With r2SCAN+rVV10 with HSE06 band edges, we obtain for carbon on the tellurium site (CTe) in ZnTe (F-43m, no. 216) (in the growth that favours it most) (remark: further charges may be stable) a defect formation energy at the valence band maximum (q = -1) of 4.80 eV and a defect formation energy at the valence band maximum (q = -2) of 5.20 eV.

With r²SCAN, we obtain for a (0001) slab of Hf₄NbC₅ (R-3m, no. 166) (terminated by a half-occupied layer of Nb, with C beneath) a displacement of surface niobium atoms away from the middle of the slab of -0.30 Å.

Calculations on S on Hg's site in Hg3CdS4 (I-42m) (site 2a at 0 0 0) with r2SCAN+rVV10 with HSE06 band edges (remark: further charges may be stable) yield a 0–0 transition energy for electron capture starting from charge state +2 of 0.58 eV, a lattice relaxation energy for electron capture by the +2 charge state of 0.58 eV, a mean phonon energy of the q → q − 1 electron-capture transition with q = +2 of 19 meV and a classical barrier for electron capture by multiphonon emission at a center of charge +2 of 0.00 eV.

With r2SCAN+rVV10 with HSE06 band edges, we obtain for the lithium interstitial (Liᵢ) in o'-P₂O₅ (Pnma, no. 62) a number of singly occupied orbitals in the +1 charge state of 0.00 and a number of singly occupied orbitals in the 0 charge state of 1.

With r2SCAN+rVV10 with HSE06 band edges, we obtain for a native sulfur interstitial (Sᵢ) in K₂AgSbS₄ (Pnn2, no. 34) (remark: further charges may be stable) a trap level E_t − E_v (+1/0) of 0.34 eV and a trap depth E_c − E_t (+1/0) of 1.86 eV.

With r2SCAN with HSE06 band edges, we obtain for lanthanum on the strontium site (LaSr) in SrAgSF (P4/nmm, no. 129) (in the growth that favours it most) (remark: further charges may be stable; The perfect crystal gains by a distortion that a defect or a carrier set off in another calculation, so it is probably unstable at 0 K, and these numbers are for the undistorted form) a defect formation energy at the valence band maximum (q = +1) of -0.98 eV and a defect formation energy at the valence band maximum (q = 0) of 1.32 eV.

With r2SCAN+rVV10, we obtain for VWTe₄ (Cm, no. 8) a repeat distance per layer in the bulk of 6.72 Å and a shortest interlayer contact of 3.75 Å.

Calculations on the (110) surface of PdAl (P213) (ending in Pd over PdAl) with r²SCAN yield a surface energy per unit area of 1.91 J m-2.

Calculations on a (101) slab of BaAl₂O₄ (P2₁2₁2₁, no. 19) (O-terminated, with 2 Al beneath, from the bulk band edges) with HSE yield an electron affinity χ of 1.93 eV.

Calculations on the random-alloy phase of Pb₀.₈₇₅Cr₀.₁₂₅S (Fm-3m, no. 225) with r2SCAN+rVV10 yield an enthalpy of formation of -0.65 eV atom⁻¹.

Calculations on a strontium vacancy (VSr) in SrCuInS₃ (P2₁/m, no. 11) (in the growth that favours it most) with r2SCAN with HSE06 band edges (remark: further charges may be stable) yield a defect formation energy at the valence band maximum (q = -2) of 1.51 eV.

Calculations on interstitial boron (Bᵢ) diffusion in 3C-SiC (triply positive) with CCSD(T) embedded in RPA+ (remark: this method missed its lab check) yield an activation energy for 3D migration of 3.07 eV.

With r2SCAN+U, we obtain for a (10-12) slab of 6H-Ba₃Cr₂WO₉ (P6₃/mmc, no. 194) (terminated by Ba (out of BaO₂), with a half-occupied layer of Ba, 2 O (out of BaO₂), Cr, 2 O, O, Ba, Cr₂W₂O₈, Ba, O, 2 O, Cr and BaO₂ beneath) a displacement of surface barium atoms away from the middle of the slab of -0.26 Å.

Calculations on an antimony vacancy (VSb) in CdSbS₂Cl (Pnma, no. 62) with HSE yield a trap level E_t − E_v (+3/+1) of 0.42 eV, a trap depth E_c − E_t (+3/+1) of 1.99 eV, a trap level E_t − E_v (+1/-1) of 1.16 eV, a trap depth E_c − E_t (+1/-1) of 1.25 eV, a trap level E_t − E_v (-1/-3) of 1.18 eV and a trap depth E_c − E_t (-1/-3) of 1.23 eV.

With HSE, we obtain for nitrogen on the oxygen site neighboring nitrogen on the oxygen site (NO–NO) in zircon-type HfSiO₄ a metastable trap level E_t − E_v (0/-1) of 3.79 eV, a metastable trap depth E_c − E_t (0/-1) of 3.45 eV, a metastable trap level E_t − E_v (-1/-2) of 3.10 eV and a metastable trap depth E_c − E_t (-1/-2) of 4.14 eV.

Calculations on interstitial nickel (Niᵢ) diffusion in zincblende AlAs (net charge 0) with CCSD(T) embedded in RPA+ (remark: It changes RPA+ by unusually much, and no larger region or basis confirmed that) yield an activation energy for 3D migration of 0.83 eV.

With r2SCAN with HSE06 band edges, we obtain for nitrogen on the oxygen site (NO) in La₂MgGeO₆ (R-3, no. 148) a number of singly occupied orbitals in the +3 charge state of 0.00, a number of singly occupied orbitals in the +2 charge state of 1, a number of singly occupied orbitals in the +1 charge state of 0.00, a number of singly occupied orbitals in the 0 charge state of 1 and a number of singly occupied orbitals in the -1 charge state of 0.00.

Calculations on the (0001) surface of PbSnTe2 (R-3m) (ending in half a plane of Sn over Te, from the bulk band edges) with HSE yield an electron affinity χ of 3.68 eV.

With HSE, we obtain for a native arsenic interstitial (Asᵢ) in CuAu-I GaAlAs₂ a trap level E_t − E_v (+3/+1) of 0.14 eV, a trap depth E_c − E_t (+3/+1) of 1.70 eV, a trap level E_t − E_v (+1/0) of 0.46 eV, a trap depth E_c − E_t (+1/0) of 1.38 eV, a trap level E_t − E_v (0/-1) of 0.84 eV and a trap depth E_c − E_t (0/-1) of 1.01 eV.

With r²SCAN, we obtain for a (100) slab of LaMnSbO (P4/nmm, no. 129) (LaMnSbO-terminated, with LaMnSbO beneath) a displacement of surface lanthanum atoms away from the middle of the slab of -0.24 Å, a displacement of surface manganese atoms away from the middle of the slab of -0.15 Å, a displacement of surface antimony atoms away from the middle of the slab of 0.17 Å and a displacement of surface oxygen atoms away from the middle of the slab of -0.26 Å.

With r2SCAN with HSE06 band edges, we obtain for a native oxygen interstitial (Oᵢ) in hexagonal delafossite YCuO₂ (in the growth that favours it most) (remark: further charges may be stable) a defect formation energy with E_F halfway between the VBM and CBM of 0.29 eV.

Calculations on a (111) slab of Ru₂NbIn (Fm-3m, no. 225) (terminated by a half-occupied layer of In, with Ru beneath) with r²SCAN yield a scalar surface stress ½ Tr f (positive if tensile) of 3.3 N/m.

Calculations on a (101) slab of Hf₃TiSb₂ (Immm, no. 71) (terminated by a half-occupied layer of Hf, with Sb beneath) with r²SCAN yield an electron work function of 3.73 eV.

With HSE, we obtain for a (100) slab of NaAl₅Ti₂O₁₂ (Pbam, no. 55) (O-terminated, with Ti, Al and 2 O beneath, from the bulk band edges) an electron affinity χ of 4.79 eV.